Calculated properties

With r2SCAN+U, we obtain for Ba2CoFe2O7 in P-42_1m, #113 a formation energy of -2.02 eV atom⁻¹. Calculations on MgSi3 in P2_1/m, #11 with r2SCAN meta-GGA yield a formation energy of -0.02 eV atom⁻¹.